DFT (r2SCAN) run on Y2Ru2B2C [C2/m, no. 12] finished: calculated band-gap energy = 0.00 eV
hybrid DFT (HSE06) run on BiAlTeCl4 [I-4] finished: calculated smallest valence-to-conduction band separation at the same k-point = 2.86 eV, calculated E_g (with SOC) = 1.40 eV, calculated minimum direct band gap with spin-orbit coupling = 1.44 eV
DFT (r2SCAN) run on SrLaNi2P2 (strontium lanthanum nickel phosphide) [P-3m1, no. 164] finished: Sr-site V_zz = -5.02 ×10²¹ V/m², EFG asymmetry (Sr) = 0.00, Sr NQCC (absolute value) = 37.0 MHz, highest-frequency Sr NQR line = 6.17 MHz, La-site V_zz = -7.19 ×10²¹ V/m², EFG asymmetry (La) = 0.00
r²SCAN+rVV10 run on RbBaInAs2 (rubidium barium indium arsenide) [C2/m, no. 12] finished: formation energy relative to the convex hull = 66 meV per atom, atomization energy per atom = 3.19 eV atom⁻¹, mass density = 4.64 g cm⁻³
r²SCAN+rVV10 run on FrK2H3 (francium potassium hydride) [P-3m1, no. 164] finished: formation energy relative to the convex hull = 19 meV per atom, mass density = 3.30 g cm⁻³, heat of formation with spin-orbit effects included = -0.265 eV atom⁻¹
hybrid DFT (HSE06) run on Fr2K4Zn2O5 (francium potassium zinc oxide) [C2/m, no. 12] finished: calculated band-gap energy = 2.86 eV
DFT (r2SCAN) run on Sc4CS [C2/m, no. 12] finished: mean Sc Bader volume = 17.3 Å³, mean C Bader volume = 19.9 Å³, mean S Bader volume = 25.1 Å³
r²SCAN+rVV10 run on Ba2InSe4 [P-1] finished: mean Ba Bader volume = 27.6 Å³, mean In Bader volume = 20.1 Å³, mean Se Bader volume = 36.4 Å³
hybrid DFT (HSE06) run on Rb3Pr2SmO6 (rubidium praseodymium samarium oxide) [C2/m, no. 12] (remark: 4f levels left out) finished: calculated band-gap energy = 4.82 eV
r²SCAN+rVV10 run on Ag6IrCl12 (silver iridium chloride) [R-3, no. 148] finished: density of states at the Fermi level with spin-orbit coupling = 0.50 per eV per atom
DFT (r2SCAN) run on Sc-Co-In compound Sc12Co6In [Im-3, no. 204] finished: bulk modulus B = 75 GPa
DFT (r2SCAN) run on Ca2Pt4CuAs3 (calcium platinum copper arsenide) [P-4m2, no. 115] finished: L* (CIELAB colour) = 74, CIELAB red-green coordinate a* = 1, color parameter b* = 1, chroma (C*_ab) = 2
r²SCAN+rVV10 run on Am3AsSe2 [Immm, no. 71] finished: E_f = -1.89 eV atom⁻¹
r²SCAN+rVV10 run on Y5Sb4Te [Immm] finished: ratio of absorption cross-section to particle volume for a small sphere suspended in water at wavelengths of 400 to 700 nm = 12 μm²/μm³, ratio of absorption cross-section to particle volume for a small sphere suspended in water at wavelengths of 700 to 1350 nm = 4.3 μm²/μm³
DFT (r2SCAN) run on SrZrP2 [R-3m] finished: reflectivity at 450 nm = 24 %, reflectivity at 550 nm = 41 %, reflectivity at 633 nm = 43 %, reflectivity at 650 nm = 43 %
DFT (r2SCAN) run on Ti-Pt-In compound TiPt4In [Cmcm, no. 63] finished: average net Bader charge per Ti atom = 1.69 e, average net Bader charge per Pt atom = -0.65 e, average net Bader charge per In atom = 0.90 e